thermal ALD of Mo3Si on Si-terminated Mo3Si(110) from MoH2Cp2, then Si2Cl6, then H2, doses: 10 Pa for 2 s then 100 Pa for 10 s then 100 Pa for 10 s, with 5 s purges by a mean-field microkinetic model on rev-vdW-DF2 (worse than guessing on published processes) (remark: this model missed its lab check; growth from the precursor alone may be false; the model has no sink for the precursor's carbon, so any that stays limits growth; no growth of Mo3Si, with solid C favoured; that may be false, as this functional puts deposition too far uphill) => net growth per cycle of molybdenum at a deposition temperature of 300 °C 0.00 atoms/nm², net growth per cycle of silicon at a deposition temperature of 300 °C 0.00 atoms/nm², net growth per cycle of molybdenum at a deposition temperature of 400 °C 0.00 atoms/nm², net growth per cycle of silicon at a deposition temperature of 400 °C 0.0056 atoms/nm²
Mo(acac)3-based thermal ALD of molybdenum on molybdenum (110) with SiH(CH3)3 as the reactant gas, doses: 10 Pa for 2 s then 100 Pa for 10 s, with 5 s purges, acac: acetylacetonate by a mean-field microkinetic model on rev-vdW-DF2 (worse than guessing on published processes) (remark: this model missed its lab check; the precursor already loosens a ligand as it lands; the model has no sink for the precursor's carbon, so any that stays limits growth; no growth of Mo, with solid C favoured; that may be false, as this functional puts deposition too far uphill) => net growth per cycle of molybdenum at a deposition temperature of 100 °C 0.00 atoms/nm², net growth per cycle of molybdenum at a deposition temperature of 200 °C 0.00 atoms/nm², net growth per cycle of molybdenum at a deposition temperature of 300 °C 0.00 atoms/nm², net growth per cycle of molybdenum at a deposition temperature of 400 °C 0.00 atoms/nm²